Calculated properties

[HSE06] α-Al2O3, complex formed by substitutional C on the Al site and a vacancy on the Al sublattice, charge +1, spin 3/2, about C1 symmetry, nucleus: Al with 6 O at 1.89 to 1.95 Å, part of the defect, 3.71 Å from the atom with the most spin (remark: a state with opposed spins is lower; the ground state is unsure; the isotropic part lacks core polarization): smallest-magnitude principal component of A(²⁷Al) = 0.24 MHz, ²⁷Al principal hyperfine constant Aii (middle in magnitude) = -0.28 MHz, ²⁷Al principal hyperfine constant Aii (largest in magnitude) = -0.29 MHz
[HSE06] wurtzite AlN (P63mc), interstitial Al, charge 0, spin 1/2, about Cs symmetry, nucleus: Al with 3 N at 1.85 to 2.00 Å and 6 Al at 2.30 to 2.57 Å, part of the defect, 2.3 Å from the atom with the most spin (remark: the isotropic part lacks core polarization): smallest-magnitude principal component of A(²⁷Al) = 10.4 MHz, ²⁷Al principal hyperfine constant Aii (middle in magnitude) = -50.0 MHz, ²⁷Al principal hyperfine constant Aii (largest in magnitude) = -59.5 MHz